Simulation summary

formula & system & functional & remark & result \\
\hline
Sb segregated at the Σ7 (21$\bar{3}$0)[0001] symmetric tilt grain boundary in hcp Ru & areal solute density 1/0.61 nm⁻² & r2SCAN & only its sign was checked against measurements; the host has moments that may be an artifact & solute-induced change in the work of separation per solute atom in the Rice-Wang model, lowest-energy site on either fracture surface (negative = embrittling) -2.07 eV; Δ(2γ_int), solute at its most stable site on either fracture surface -0.54 J m⁻² \\
Pd at the coincidence interface of Cu(001) with TiN(001) & one solute atom per 0.83 nm², matched at 13:9 surface cells, rotated by 33.7°, TiN strained by 1.5% and 1.5% & r2SCAN & this method missed its lab check; an idealized interface, with no sites tried inside the TiN & Rice-Wang change in work of separation per solute atom, solute on the Cu fracture surface (negative if embrittling) 0.26 eV; change in work of separation per unit area (solute on the Cu fracture surface) 0.05 J m⁻² \\
H interstitial at the (10$\bar{1}$2) twin boundary in WC-type TaN & areal solute density 1/0.69 nm⁻² & PBEsol & not checked against measurements & Rice-Wang change in work of separation per solute atom, solute left in its as-cleaved position (negative if embrittling) -0.57 eV \\
P impurity at the coincidence interface of (111)-oriented Rh and (0001)-oriented Ti & one impurity atom per 1.00 nm², near-coincidence match of 16:13 surface cells, in-plane rotation 13.9°, misfit accommodated by straining the titanium 1.6% and 1.6% & RPBE & the same calculation in r2SCAN missed its lab check; an idealized interface, with no sites tried inside the Ti; the conductor would break within itself first & Rice-Wang change in work of separation per solute atom, solute on the Ti fracture surface (negative if embrittling) -0.90 eV \\
Ar at the Σ19 symmetric tilt grain boundary of bcc Mo with boundary plane (116) and tilt axis [1$\bar{1}$0] & areal solute density 1/0.61 nm⁻² & RPBE & only its sign in r2SCAN was checked against measurements & Rice-Wang change in work of separation per solute atom, solute left in its as-cleaved position (negative if embrittling) -4.42 eV \\
Ti on the Si site at the (114)[1$\bar{1}$0] symmetric tilt grain boundary in C11b MoSi$_{2}$ & areal solute density 1/0.81 nm⁻² & PBEsol & not checked against measurements; the fracture surfaces are metastable & solute-induced change in the work of separation per solute atom in the Rice-Wang model, lowest-energy site on either fracture surface (negative = embrittling) 0.42 eV \\
manganese substituted on an Si site at the coincidence interface of tetragonal MoSi$_{2}$(110) with O-terminated low (α) quartz SiO$_{2}$(0001) & one solute per 1.59 nm² of interface, lattice-matched at 9:7 surface cells with a 19° twist, mismatch strain of 4.4% and 4% taken up by SiO$_{2}$ & PBEsol & the same calculation in r2SCAN missed its lab check; an idealized interface, with no sites tried inside the SiO2; the partner has distorted; the fracture surfaces are metastable; a lower, rearranged form isn't counted; the conductor would break within itself first; the bare oxygen-rich face may have a lower form & Rice-Wang embrittlement energy per solute atom, signed negative for embrittlers and positive for cohesion enhancers, solute ending up on the MoSi$_{2}$ fracture surface -0.15 eV \\
Al-site Mg at the [1$\bar{1}$0] symmetric tilt Σ3 (111) grain boundary in CsCl-type NiAl & areal solute density 1/0.57 nm⁻² & r2SCAN & not checked against measurements; the fracture surfaces are metastable & solute-induced change in the work of separation per solute atom in the Rice-Wang model, lowest-energy site on either fracture surface (negative = embrittling) -0.82 eV; Δ(2γ_int), solute at its most stable site on either fracture surface -0.23 J m⁻²; FS segregation energy of the solute from a substitutional site in bulk NiAl, minimum-energy site on either fracture surface (negative = bound) -1.15 eV \\
Si impurity at the coincidence interface of (111)-oriented Ir and (0001)-oriented Ti & one impurity atom per 1.02 nm², near-coincidence match of 16:13 surface cells, in-plane rotation 13.9°, misfit accommodated by straining the titanium 2.7% and 2.7% & RPBE & the same calculation in r2SCAN missed its lab check; an idealized interface, with no sites tried inside the Ti; the interface's composition is only metastable; a lower structure may exist; the conductor would break within itself first & Rice-Wang change in work of separation per solute atom, solute on the Ti fracture surface (negative if embrittling) 0.16 eV \\
Pd impurity at the coincidence interface of (111)-oriented Cu and (0001)-oriented Ti & one impurity atom per 0.66 nm², near-coincidence match of 4:3 surface cells, in-plane rotation 30°, misfit accommodated by straining the titanium -0.6% and -0.6% & PBEsol & the same calculation in r2SCAN missed its lab check; an idealized interface, with no sites tried inside the Ti; the conductor would break within itself first & Rice-Wang change in work of separation per solute atom, solute on the Cu fracture surface (negative if embrittling) 0.25 eV \\
Sn on the Si site at the (112)[1$\bar{1}$0] symmetric tilt grain boundary in C11b WSi$_{2}$ & areal solute density 1/0.82 nm⁻² & RPBE & not checked against measurements & solute-induced change in the work of separation per solute atom in the Rice-Wang model, lowest-energy site on either fracture surface (negative = embrittling) -1.40 eV \\
Ti occupying W sites at the coincidence-lattice interface of tetragonal WSi$_{2}$(110) against N-terminated TiN(111) & one solute per 0.71 nm² of interface, lattice-matched at 4:9 surface cells with a 0.2° twist, mismatch strain of 1.2% and 0.4% taken up by TiN & RPBE & the same calculation in r2SCAN missed its lab check; an idealized interface, with no sites tried inside the TiN; the fracture surfaces are metastable & Rice-Wang embrittlement energy per solute atom, signed negative for embrittlers and positive for cohesion enhancers, solute ending up on the TiN fracture surface -1.68 eV \\
interstitial C at the Σ5 (310)[001] symmetric tilt grain boundary in L12 Al$_{3}$Sc & areal solute density 1/1.06 nm⁻² & RPBE & not checked against measurements & solute-induced change in the work of separation per solute atom in the Rice-Wang model, lowest-energy site on either fracture surface (negative = embrittling) -0.20 eV \\
P_Al substitutional defect at the coincidence-site interface of RuAl(110) and Ta-terminated WC-structured TaN(0001) & one solute per 1.51 nm² of interface, lattice-matched at 6:10 surface cells with a 24.7° twist, mismatch strain of 1.6% and -0.5% taken up by TaN & r2SCAN & this method missed its lab check; an idealized interface, with no sites tried inside the TaN; the host has moments that may be an artifact; may not be fully relaxed; the conductor would break within itself first & Rice-Wang embrittlement energy per solute atom, signed negative for embrittlers and positive for cohesion enhancers, solute ending up on the RuAl fracture surface -0.06 eV; W$_{sep}$(segregated) − W$_{sep}$(clean) per unit area, solute on the RuAl fracture surface -0.01 J m⁻² \\
Ti substituting for Al at the coincidence interface of Al-terminated θ-CuAl2(001) with two sheets of graphene & solute coverage of one atom per 1.08 nm², surface unit cells matched 3:20, relative rotation 15°, 3.5% and -0.4% strain on graphene & r2SCAN+rVV10 & the same calculation in r2SCAN missed its lab check; an idealized interface, with no sites tried inside the graphene & Rice-Wang embrittlement energy per solute atom, signed negative for embrittlers and positive for cohesion enhancers, solute ending up on the CuAl$_{2}$ fracture surface -0.02 eV; W$_{sep}$(segregated) − W$_{sep}$(clean) per unit area, solute on the CuAl$_{2}$ fracture surface 0.00 J m⁻² \\
Zr at the Rh/TaN coincidence phase boundary, (111) plane of Rh against the Ta-terminated (0001) plane of WC-type TaN & one solute per 1.00 nm² of interface, lattice-matched at 16:13 surface cells with a 13.9° twist, mismatch strain of 1.5% and 1.5% taken up by TaN & PBEsol & the same calculation in r2SCAN missed its lab check; an idealized interface, with no sites tried inside the TaN; the conductor would break within itself first & Rice-Wang embrittlement energy per solute atom, signed negative for embrittlers and positive for cohesion enhancers, solute ending up on the TaN fracture surface 2.24 eV \\
H segregated at the Σ5 (310)[001] symmetric tilt grain boundary in fcc Au & areal solute density 1/0.54 nm⁻² & PBEsol & only its sign in r2SCAN was checked against measurements & solute-induced change in the work of separation per solute atom in the Rice-Wang model, lowest-energy site on either fracture surface (negative = embrittling) -0.52 eV \\
Zn at the Σ3 (112)[1-10] symmetric tilt grain boundary in fcc Rh & one solute atom per 0.71 nm² & RPBE & only its sign in r2SCAN was checked against measurements & solute-induced change in the work of separation per solute atom in the Rice-Wang model, lowest-energy site on either fracture surface (negative = embrittling) -0.63 eV \\
W impurity at the coincidence interface of (111)-oriented Cu and (0001)-oriented Ru & one impurity atom per 0.72 nm², near-coincidence match of 13:12 surface cells, in-plane rotation 16.1°, misfit accommodated by straining the ruthenium -2.7% and -2.7% & PBEsol & the same calculation in r2SCAN missed its lab check; an idealized interface, with no sites tried inside the Ru; the conductor would break within itself first & Rice-Wang change in work of separation per solute atom, solute on the Cu fracture surface (negative if embrittling) 1.14 eV \\
V at the coincidence interface of Mo(110) with Ti-terminated TiN(111) & one solute atom per 0.98 nm², matched at 14:13 surface cells, rotated by 0.8°, TiN strained by 0.2% and -2.7% & RPBE & the same calculation in r2SCAN missed its lab check; an idealized interface, with no sites tried inside the TiN & Rice-Wang change in work of separation per solute atom, solute on the Mo fracture surface (negative if embrittling) -0.12 eV \\
Cu substituting for Si at the coincidence interface of tetragonal WSi2(110) with Ta-terminated WC-type TaN(0001) & one solute atom per 0.71 nm², matched at 4:9 surface cells, rotated by 0.2°, TaN strained by 3.1% and 2.3% & PBEsol & the same calculation in r2SCAN missed its lab check; an idealized interface, with no sites tried inside the TaN; the conductor would break within itself first & Rice-Wang embrittlement energy per solute atom, signed negative for embrittlers and positive for cohesion enhancers, solute ending up on the TaN fracture surface 1.03 eV \\
interstitial F at the coincidence interface of Al-terminated θ-CuAl2(001) with Ti(0001) & one impurity atom per 1.08 nm², near-coincidence match of 3:15 surface cells, in-plane rotation 15°, misfit accommodated by straining the titanium 0.1% and -3.6% & RPBE & the same calculation in r2SCAN missed its lab check; an idealized interface, with no sites tried inside the Ti; the partner has distorted; may depend strongly on the coverage; the interface was relaxed in a higher electronic state; the conductor would break within itself first; the fracture surfaces are metastable & Rice-Wang change in work of separation per solute atom, solute on the Ti fracture surface (negative if embrittling) -1.92 eV \\
atom of copper replacing aluminum at the coincidence interface joining the (111) face of Al$_{3}$Sc to the (0001) face of titanium & one impurity atom per 0.87 nm², near-coincidence match of 1:4 surface cells, in-plane rotation 0°, misfit accommodated by straining the titanium -1.6% and -1.6% & r2SCAN & this method missed its lab check; an idealized interface, with no sites tried inside the Ti; the conductor would break within itself first & Rice-Wang embrittlement energy per solute atom, signed negative for embrittlers and positive for cohesion enhancers, solute ending up on the Al$_{3}$Sc fracture surface 0.21 eV; W$_{sep}$(segregated) − W$_{sep}$(clean) per unit area, solute on the Al$_{3}$Sc fracture surface 0.04 J m⁻² \\
Sn at the Σ3 (112)[1-10] symmetric tilt grain boundary in fcc Ir & one solute atom per 0.72 nm² & PBEsol & only its sign in r2SCAN was checked against measurements & Rice-Wang change in work of separation per solute atom, solute left in its as-cleaved position (negative if embrittling) -2.33 eV \\
Si_Al at the RuAl(110)/α-quartz SiO$_{2}$(0001) coincidence interface with O-terminated SiO$_{2}$ & one solute per 1.26 nm² of interface, lattice-matched at 10:6 surface cells with a 0° twist, mismatch strain of 1.1% and -1% taken up by SiO$_{2}$ & RPBE & the same calculation in r2SCAN missed its lab check; an idealized interface, with no sites tried inside the SiO2; the partner has distorted; the host has moments that may be an artifact; the interface was relaxed in a higher electronic state; the conductor would break within itself first; the fracture surfaces are metastable; the bare oxygen-rich face may have a lower form & Rice-Wang embrittlement energy per solute atom, signed negative for embrittlers and positive for cohesion enhancers, solute ending up on the RuAl fracture surface 0.07 eV \\
silicon at the coincidence-site-lattice interface between copper (111) and tantalum-terminated rock-salt TaN(111) & one solute per 0.72 nm² of interface, lattice-matched at 13:9 surface cells with a 13.9° twist, mismatch strain of -2.3% and -2.3% taken up by TaN & PBEsol & the same calculation in r2SCAN missed its lab check; an idealized interface, with no sites tried inside the TaN; the partner has distorted; the conductor would break within itself first & Rice-Wang change in work of separation per solute atom, solute on the Cu fracture surface (negative if embrittling) 0.16 eV \\
Mg impurity at the coincidence interface of (111)-oriented Cu and (110)-oriented W & one impurity atom per 1.11 nm², near-coincidence match of 10:8 surface cells, in-plane rotation 5.3°, misfit accommodated by straining the tungsten -0.3% and -2.3% & RPBE & the same calculation in r2SCAN missed its lab check; an idealized interface, with no sites tried inside the W; the conductor would break within itself first & Rice-Wang change in work of separation per solute atom, solute on the Cu fracture surface (negative if embrittling) -0.21 eV \\
P segregant at the Σ3 (112)[1$\bar{1}$0] STGB in bcc W & areal solute density 1/0.74 nm⁻² & r2SCAN & only its sign was checked against measurements & solute-induced change in the work of separation per solute atom in the Rice-Wang model, lowest-energy site on either fracture surface (negative = embrittling) -3.20 eV; Δ(2γ_int), solute at its most stable site on either fracture surface -0.69 J m⁻² \\
N solute at the Σ7(321)[$\bar{1}$11] STGB of fcc Cu & areal solute density 1/0.96 nm⁻² & RPBE & only its sign in r2SCAN was checked against measurements & Rice-Wang change in work of separation per solute atom, solute left in its as-cleaved position (negative if embrittling) -0.42 eV \\
Cu_Co at the Si-terminated CoSi$_{2}$(111)/Si-terminated 3C-SiC(111) coincidence interface & one solute per 1.10 nm² of interface, lattice-matched at 9:13 surface cells with a 13.9° twist, mismatch strain of 1.5% and 1.5% taken up by SiC & PBEsol & the same calculation in r2SCAN missed its lab check; an idealized interface, with no sites tried inside the SiC & Rice-Wang embrittlement energy per solute atom, signed negative for embrittlers and positive for cohesion enhancers, solute ending up on the CoSi$_{2}$ fracture surface -0.33 eV \\
Ti at the coincidence interface of Ir(111) with N-terminated TiN(111) & one solute atom per 1.02 nm², matched at 16:13 surface cells, rotated by 13.9°, TiN strained by 0.8% and 0.8% & RPBE & the same calculation in r2SCAN missed its lab check; an idealized interface, with no sites tried inside the TiN & Rice-Wang embrittlement energy per solute atom, signed negative for embrittlers and positive for cohesion enhancers, solute ending up on the TiN fracture surface 0.46 eV \\
Cl in place of Ti at the coincidence-lattice heterointerface of C54 TiSi$_{2}$(001) and N-terminated TiN(111) & one solute in every 1.38 nm², 7:19 surface cells coincident, 4.2° twist, TiN lattice strained by -3.1% and -3.6%, axes ordered from a (shortest) to c (longest) & r2SCAN & this method missed its lab check; an idealized interface, with no sites tried inside the TiN; the fracture surfaces are metastable; a lower, rearranged form isn't counted; may depend strongly on the coverage; the host has moments that may be an artifact; the conductor would break within itself first & Rice-Wang embrittlement energy per solute atom, signed negative for embrittlers and positive for cohesion enhancers, solute ending up on the TiSi$_{2}$ fracture surface -4.62 eV; W$_{sep}$(segregated) − W$_{sep}$(clean) per unit area, solute on the TiSi$_{2}$ fracture surface -0.54 J m⁻² \\